First-principles data

| compound | space group | case | theory | remark | result | expt. |
|---|---|---|---|---|---|---|
| titanium(IV) selenide | - | two-dimensional crystal | DFT-PBEsol | - | vacuum work function 5.34 eV | - |
| chalcopyrite CGSe | - | uniaxial strain ∥ [110]: -0.5% | HSEsol | - | calculated smallest direct gap 1.277 eV | unstrained CuGaSe2 (I-42d): band gap = 1.69 eV (single crystal, listed with 7.7 K photoluminescence data) |
| Pb3HfTi2O9 | Cmmm, no. 65 | - | MACE-MPA-0 (machine-learned potential) | - | volume per atom 13.2 Å3/atom | - |
| ScBiFe2O6 | R3 | - | DFT-PBEsol | doubtful | harmonic mean of the directional hole effective masses 1.365 mₑ | - |